First-principles data

[r2SCAN] In5GaP5As (P3m1): electron effective mass m* = 0.08 m_0
[HSE06] Cd3BeSe4 (R3m): electron effective mass m* = 0.14 m_0